DFT results

At the r2SCAN level, NaMgAlH6 (No. 146) shows a hydrogenic acceptor level depth E_A − E_V of 252.73 meV, an acceptor Bohr radius of 3.0 Å, a hydrogenic donor ionization energy E_D of 61.79 meV, an effective donor Bohr radius a_D of 11.8 Å and a static dielectric constant for point-charge screening of 9.9.